DFT results

CuAlP$_2$Se$_6$ (R3), interstitial H, in the growth that favours it most | r2SCAN+rVV10 with HSE06 band edges | ΔH$_f$ (E$_F$ = E$_{VBM}$ + E$_g$/2): 1.43 eV
copper magnesium titanium sulfide Cu$_2$MgTiS$_4$ (I$\bar{4}$2m), antisite Mg on the Cu sublattice, in the growth that favours it most | r2SCAN with HSE06 band edges (remark: further charges may be stable) | ΔH$_f$ (E$_F$ = E$_{VBM}$ + E$_g$/2): 0.70 eV
Cd$_2$GeP$_4$ (Pnma), interstitial H, in the growth that favours it most | r2SCAN with HSE06 band edges | ΔH$_f$ (E$_F$ = E$_{VBM}$ + E$_g$/2): 1.33 eV
CuHg$_2$BS$_4$ (I$\bar{4}$), vacancy on the Cu sublattice, in the growth that favours it most | r2SCAN with HSE06 band edges | ΔH$_f$ (E$_F$ = E$_{VBM}$ + E$_g$/2): 0.29 eV